Crystal & Case & Method & Remark & Shortest Zn–Al_surf bond distance [Å] & Longest Zn–Al bond length to the surface [Å] & z − z(top heavy atom of the adsorbate-free surface) [Å] \\
\hline
bare Al(111) surface & Zn atom (bonded to 7 Al of the surface) of the adsorbed product of the step ZnEt* → Zn* + Et* (earlier: ZnEt2 dissociates at its bond to Et), 0.91 nm⁻² coverage & r2SCAN+rVV10 & the product may have lower forms & 2.49 & 2.83 & -0.2 \\